Computed values

Crystal, Space group, System, observed, Method, Remark, Result
SrGe₂O₅, #15, "In-on-Ge substitution (InGe) (6-fold site), 1 in 8", -, AM05, -, cell spin magnetic moment 1 μB; largest on-site spin moment 0.217 μB
Y₅ScAl₄, #123, "neutral Y-on-Al antisite (YAl) (site 2 of 2), 40-atom cell", -, LDA, -, DOS near E_F (about ±0.4 eV) 0.815 states/eV per atom
Hf₃Zr₂N₄, #12, -, -, PET-OMAD-S (machine-learned potential), -, VRH shear modulus G 112.4 GPa; VRH-averaged elastic modulus E 286.5 GPa; ν_H 0.274
SrLa₅Au₆ (010) surface, #65, 7.9 Å film, -, HISS, -, calculated band gap E_g 0.00 eV
LaAgZn₂ (001) surface, #62, 10.2 Å film, -, PET-OMAD-S (machine-learned potential), -, γ_surf 0.84 J/m²
La₃In₂Ge (101̄0) surface, #164, 14.0 Å film, -, AM05, -, work function φ 2.59 eV
K₃InBr₄ (100) surface, #139, 9.8 Å film, -, LDA, doubtful: it includes the strain energy of another functional's geometry, γ_surf 0.16 J/m²
CsKUBr₆, #216, -, -, HSE06, doubtful: it includes the strain energy of another functional's geometry, enthalpy of mixing ΔH_mix from the Fm3̄m end members Cs₂UBr₆ and K₂UBr₆ 2.031 meV/atom
VMo4GeSi2, I4/mcm, "(101) surface, 8.6 Å film", -, PET-OMat-S (machine-learned potential), -, γ_surf 2.03 J/m²
Hg₄SSe₃, #25, -, -, r²SCAN, -, calculated occupied-unoccupied gap 0.000 eV
Ga4N3P, R3m, -, -, PBEsol, -, volume per atom 13.3 Å³ per atom
GeAs₂Te₄, #166, "Sb-on-As substitution (SbAs), 1 in 8", -, r2SCAN+rVV10, -, cell length a 4.109 Å; c lattice constant 40.64 Å; avg. dopant–NN distance (6 neighbors) 3.029 Å; change in cell volume per atom 1.506 %
Al₂B₆N₅P₃, #156, "S-on-P substitution (SP) (site 1 of 3), 16.7% S", -, HSE06, "doubtful: the moment doesn't fit the electron count, so bands are partly filled on this k-mesh", calculated occupied-unoccupied gap 0.000 eV; cell spin magnetic moment 0.625 μB; largest on-site spin moment 0.058 μB
Ru₄GeSi₃, #123, -, -, PET-OMat-S (machine-learned potential), -, formation energy per atom -0.51 eV/atom
NbMoS₂Se₂, #156, "Sb-on-Se substitution (SbSe) (next to 3 Nb), 1 in 8", -, GFN1-xTB (tight binding), doubtful: it relaxed to a cell whose proportions differ from the given one's by over 8%, DOS near E_F (about ±0.4 eV) 0.625 states/eV per atom
NbW₃S₆Te₂, #8, -, -, r2SCAN+D3(BJ), -, cell length a 26.69 Å; lattice parameter b 3.247 Å; c lattice constant 5.697 Å
In2GaAl2N5, I-4m2, "neutral Al-on-In antisite, 50-atom cell", -, DD-r2SCANH, -, calculated maximum gap around the Fermi energy 2.659 eV; calculated occupied-unoccupied gap 2.659 eV
anhydrous calcium sulfate (CaSO₄), #88, "Ag-on-Ca substitution (AgCa), 1 in 8", -, r²SCAN, -, cell length a 4.839 Å; c lattice constant 11.72 Å; avg. dopant–NN distance (8 neighbors) 2.505 Å; change in cell volume per atom 0.359 %
Mg₂GeSe₄, #121, -, "Mg2GeSe4 (orthorhombic, Pnma): band gap = 2.02 eV (single crystal)", RS-DDH, -, calculated maximum gap around the Fermi energy 3.341 eV; calculated occupied-unoccupied gap 3.341 eV
ZrSnS₄, -, "neutral Sn-on-Zr antisite (SnZr) in a sheet, 36-atom cell", -, HSE06, -, "height difference Δz between the highest and lowest atoms 3.063 Å; avg. 1NN radial relaxation around the defect (+ outward, − inward) 0.000 Å; maximum atomic displacement in the host lattice 0.088 Å"
BaRhPdBi₂, #11, -, -, PBEsol, -, bulk elastic modulus 80 GPa
KBiSSe, #160, -, -, WC, doubtful, reciprocal of the direction-averaged inverse hole effective mass 1.504 m_0
La₅TlSe₄, #87, -, -, SOGGA, -, DOS near E_F (about ±0.4 eV) 0.497 states/eV per atom
CaCdFe₂Ge₄O₁₂, #5, -, -, PET-OMat-S (machine-learned potential), -, bulk elastic modulus 95 GPa
half-Heusler TiNiSb, -, "Bi-on-Sb substitution (BiSb), 1 in 8", -, r²SCAN, -, DOS near E_F (about ±0.4 eV) 1.144 states/eV per atom
Al₂Te₂Se, #109, -, -, mBEEF, -, formation energy per atom -0.67 eV/atom
In₂Ga₃Al₃P₈, #6, "neutral Ga-on-In antisite (GaIn) (site 1 of 2), 32-atom cell, from the pure elements", -, PBEsol, -, formation enthalpy -0.42 eV
Zr₆AuSn, #200, -, -, optB88-vdW, -, DOS near E_F (about ±0.4 eV) 0.882 states/eV per atom
Au₆Cu₅In, -, "(001)-oriented film, about 13 Å thick ({110} on the underlying cubic axes), with Ag for the outermost Au", -, HSE06, -, work function φ 4.53 eV
NiCu2Al3, P4/mmm, "(101) surface, 11.2 Å film", -, r2SCAN+rVV10, -, γ_surf 1.94 J/m²
Nb₂Te₃, #12, -, -, PBEsol, -, average distance between Te and its 4 nearest neighbours 2.809 Å
Ta₂Rh₅Ni, #55, -, -, vdW-DF2, -, DOS near E_F (about ±0.4 eV) 0.654 states/eV per atom